Computed values

| Crystal | Space group | Functional | Linear dichroism of the O K edge [Mb] | Depth of the O K edge's first peak under the conduction band by the Bethe-Salpeter equation [eV] |
|---|---|---|---|---|
| (OF2)(PF5) | Amm2 | BSE on r2SCAN | 24.08 | 9.5 |